Computed values

DFT-PBEsol gives neutral antisite Ga on the N sublattice (GaN) in hexagonal Ti₄CuGaN₂ in P6̄m2 (32-atom cell, from the pure elements) a formation energy of 7.77 eV.